r2SCAN+rVV10 predicts that the reaction HfCp(NMe2)3 → Hf(NMe2)3* + C5H5* (HfCp(NMe2)3 = (cyclopentadienyl)tris(dimethylamido)hafnium) on clean molybdenum (110) surface (simulation cell cross-section 1.12 nm²) (remark: crowded by its periodic images; the saddle covers only part of the step) has a Bader charge of the reacting Hf atom at the transition state of 2.19 e.

DFT (r2SCAN) gives interstitial Al in amorphous Ta36Si14N50 (relaxed from the largest voids, site-averaged) (remark: this method missed its lab check; a learned potential made the glass; the glass settled further at some sites; single hops understate the barrier to diffusion) a barrier of the easiest single hop of 1.50 eV and a solution energy at the easiest hop's saddle (against bulk Al) of 0.89 eV.

hybrid DFT (HSE06) predicts that the vacancy–F complex (V_Sn–F_O) in tetragonal rutile tin(IV) oxide (charge -2, spin 1/2, about C1 symmetry, nucleus: Sn with 6 O at 1.97 to 2.10 Å, 5.05 Å from the atom with the most spin) (remark: the isotropic part lacks core polarization) has an isotropic ¹¹⁹Sn hyperfine coupling a of 12.3 MHz and an axial ¹¹⁹Sn hyperfine coupling b (A∥ = a + 2b) of -0.86 MHz.

r2SCAN+rVV10 predicts that a C atom (bonded to 2 H and 2 C) of intact adsorbed EtCOOH on clean Si(100)-p(2×2) surface with asymmetric dimers (surface coverage 0.85 nm⁻²) has a shortest bond length C-H of 1.09 Å, a longest bond length C-H of 1.10 Å, a shortest bond length C-C of 1.51 Å, a longest bond length C-C of 1.52 Å and a height above the adsorbate-free surface's top heavy atom of 2.4 Å.

RPBE predicts that regular network Zn-O bond near the interface of a-InGaZn4O7 with an a-HfO2 overlayer (1.9 Å into the amorphous InGaZn4O7 from interface 2, total charge 0, reaction: Zn-O + H2O → Zn-OH + H-O) (remark: one path at one site in one model; not checked against measurements) has an energy of the initial state relative to the neutral site alone and H2O in the gas of 0.43 eV, an energy of the transition state relative to the neutral site alone and H2O in the gas of 1.31 eV and an energy of the final state relative to the neutral site alone and H2O in the gas of 0.99 eV.

DFT (r2SCAN) gives a single Li interstitial in a-C:H with 36% H content (net charge 0, mean of the cells) (remark: the glass is a bond-switching model; charge or spin leaves the guest in some cells) a Bader charge of Li (at the transition state of migration) of 0.90 e, a net spin moment (at the transition state of migration) of 1 μB, a distance from Li to its nearest atom (at the transition state of migration) of 1.76 Å and a strain energy of the glass (at the transition state of migration) of 0.72 eV.

r2SCAN+rVV10 gives the removal of one surface atom as HfF4(g) on originally adsorbate-free amorphous HfO2 following an uptake of 10.0 HF per nm² (1.20 nm^2 surface supercell) (remark: not checked against measurements; a rebuilt layer, which a real surface needn't reach; an upper bound; one patch of a glass that a learned potential made) a removal energy (at the easiest site found, with any ligands taken from the surface) of 3.29 eV.

HSE06 on r2SCAN geometries gives an O atom (bonded to 3 Zn; 3.14 Å from the defect) at an O vacancy holding two H (charge 0; as two H on metals; the missing O was bonded to 4 Zn; nearest metals Zn at 1.9 Å, Zn at 2.0 Å, Zn at 2.1 Å, Zn at 2.1 Å and Zn at 3.7 Å) in amorphous In-Ga-Zn oxide (In:Ga:Zn = 1:1:4) (remark: such values missed their lab check; a learned potential made the glass; includes a lasting rearrangement of the glass) a quadrupole coupling C_Q of ¹⁷O of 4.65 MHz.

RPBE//rev-vdW-DF2 predicts that the cyclo[CH2CH2CH2CHCH](a) → cyclo[CH2CH2CHCHCH](a) + H(a) step on a Mo3Si(110) slab with Si termination (remark: not checked against measurements) has a reaction energy (each species adsorbed separately) of 0.35 eV.

scalar-relativistic r2SCAN gives a two-atom system of uncharged Ar and Se in free space (lowest-lying electronic state obtained) a highest occupied orbital energy (0.2 Å apart) of -4.44 eV, a highest occupied orbital energy (0.25 Å apart) of -4.80 eV, a highest occupied orbital energy (0.3 Å apart) of -5.60 eV, a highest occupied orbital energy (0.35 Å apart) of -5.51 eV, a highest occupied orbital energy (0.4 Å apart) of -4.43 eV and a highest occupied orbital energy (0.45 Å apart) of -3.24 eV.

PBE0-D3(BJ)//ωB97X-D3(BJ) gives the gas-phase dissociative ionization e⁻ + ZnMe(tBu) → ZnMe⁺ + tBu + 2 e⁻ (remark: not checked against measurements) a thermochemical threshold energy at 0 K of 9.67 eV.

RPBE gives Al substituting for Ti at the coincidence interface of C54 TiSi2(001) with Ta-terminated WC-type TaN(0001) (a single solute atom per 1.38 nm², 7:19 in-plane cell ratio, misoriented by 4.2°, TaN strained -1.2%/-1.8%, shortest axis taken as a and longest as c) (remark: the same calculation in r2SCAN missed its lab check; an idealized interface, with no sites tried inside the TaN; the conductor would break within itself first) a Rice-Wang change in the work of separation per solute atom (negative if embrittling) (solute on the TiSi2 fracture surface) of -0.21 eV.